Simulation summary

Compound	Symmetry	Theory	Remark	Highest zone-center phonon frequency [cm-1]
hexagonal TiAuAl	P6̄m2, hexagonal	PET-OMat-S (machine-learned potential)	without LO-TO splitting	328
orthorhombic CaMg₅Cu₂	Immm, orthorhombic	DFT-PBEsol	without LO-TO splitting	286
tetragonal BaIn₂Te₄	P4/nbm, tetragonal	DFT-PBEsol	without LO-TO splitting	189
rhombohedral Mg₄RhAu₂Ag	R3̄m, rhombohedral	PET-MAD-S 1.6 (machine-learned potential)	without LO-TO splitting	287
tetragonal Ag₈In	I4/mmm, tetragonal	DFT-PBEsol	without LO-TO splitting	152
tetragonal Fe₄Pt₄Ni	I4/mmm, tetragonal	DFT-PBEsol	without LO-TO splitting	237
triclinic Gd₃CuO₆	P1̄, triclinic	SevenNet-0+D3(BJ) (machine-learned potential)	without LO-TO splitting	595
cubic Y₂PdGa	Fm3̄m, cubic	DFT-PBEsol	without LO-TO splitting	160